{"formula": "pristine W(110)", "case": "reaction Hf(NMe2)4 → Hf(NMe2)3* + NMe2* (Hf(NMe2)4 = tetrakis(dimethylamido)hafnium) at a full inhibitor layer of butanethiol (bound by BuSH → C4H9S* + ½ H2; 6.1 per nm²), surface cell area 1.48 nm², p = 10 Pa", "xc": "transition-state theory on r2SCAN+rVV10", "remark": "not checked against measurements; from a constrained structure, not a true saddle; with estimated vibrations", "log10 of the prefactor of the reaction from the adsorbed state in s⁻¹ (250 °C)": 8.2, "log10 of the rate constant of the reaction from the adsorbed state in s⁻¹ (250 °C)": -76.0}
{"formula": "pristine Ru(0001)", "case": "reaction Hf(OtBu)4 → Hf(OtBu)3* + OtBu* (Hf(OtBu)4 = tetrakis(tert-butoxo)hafnium) at a full inhibitor layer of (dimethylamino)trimethylsilane (bound by SiMe3(NMe2) → SiC5H14N* + ½ H2; 1.9 per nm²), surface cell area 1.57 nm²", "xc": "rev-vdW-DF2//r2SCAN+rVV10", "remark": "not checked against measurements; from a constrained structure, not a true saddle; the inhibitors move aside, over an unknown barrier", "activation barrier (from the adsorbed state) [eV]": 3.39}
{"formula": "non-crystalline SiO2 with 4.1 surface OH groups per square nanometer", "case": "H2 adsorbed on a full inhibitor layer of octylphosphonic acid (bound by OctPO3H2 + OH* → PC8H18O3* + H2O; 4.1 per nm²), surface cell area 1.45 nm², p = 10 Pa", "xc": "transition-state theory on ωB97M-V//r2SCAN+rVV10", "remark": "r2SCAN+rVV10 missed its lab check on layers' densities and losses; one patch of a glass that a learned potential made; the reference surface relaxed to a lower form; the slab has a lower form", "log10 of the equilibrium fractional coverage by the intact molecule, ignoring reactions (250 °C)": -8.3}
{"formula": "amorphous Ta2O5 with 4.7 OH per nm², carrying the product of O-H* + RuCp2 → O-Ru(C5H5)* + CpH", "case": "H2 adsorbed, 1.27 nm² cell, gas at 10 Pa", "xc": "transition-state theory on rev-vdW-DF2//r2SCAN+rVV10", "remark": "not checked against measurements; a bond of the adsorbed molecule is much longer than in the gas; one patch of a glass that a learned potential made; the reference surface relaxed to a lower form; the slab has a lower form", "log10 of the equilibrium fractional coverage by the intact molecule, ignoring reactions (250 °C)": -7.5}